DFT results

Crystal, Space group, Functional, Calculated electronic band gap [eV]
LaCo2Cu, #59, DFT (r2SCAN), 0.00
La3Ga2AlO9, #164, hybrid DFT (HSE06), 4.76
Ca3Cr2H12, #164, hybrid DFT (HSE06), 4.04
Ru5Sn7, #107, hybrid DFT (HSE06), 0.00
Rb3La2YO6, C2/m, hybrid DFT (HSE06), 4.84
Nb3Sb(PO4)6, R3, hybrid DFT (HSE06), 2.78
SnB12H12, #15, hybrid DFT (HSE06), 4.31
YPt2Ge, #63, DFT (r2SCAN), 0.00
Rb2LiCrO4, #70, hybrid DFT (HSE06), 2.51
AgCuHgI4, P222, hybrid DFT (HSE06), 1.68
ordered K1.5Li0.5SeO4, #164, hybrid DFT (HSE06), 5.98
MgNiAu2, #119, hybrid DFT (HSE06), 0.00